Within PBEsol+D3, trigonal ordered In0.25Ga0.75Se (No. 156) is found to have a hole mass (harmonic mean over directions) of 0.154 m_e.
cubic tantalum nickel silicide TaNiSi (No. 216) was studied in DFT (PBEsol), where its volume equals 15 Å³/atom.
Within SevenNet-0 (machine-learned potential), hexagonal intermetallic ScTi6Sn6 (No. 191) is found to have a shear modulus (Hill average) of 24.30 GPa, a Young's modulus (Hill average) of 66.59 GPa, an elastic constant C11 of 108.8 GPa, an elastic constant C12 of 78.72 GPa, an elastic constant C13 of 66.50 GPa and an elastic constant C33 of 127.4 GPa.
β′-ZnAg (Pm-3m) was studied in vdW-DF-C09, where its bulk modulus equals 126 GPa.